Q: What does LDA give for ordered Al0.5Ga0.5P (Pmn21, orthorhombic)?
A: The mixing energy relative to AlP and GaP in the P42/mnm structure is 3.643 meV/atom.